Computed values

Q: What does r²SCAN-L give for RhAgCu5Ta (P4/mmm)?
A: The calculated energy band gap is 0.00 eV.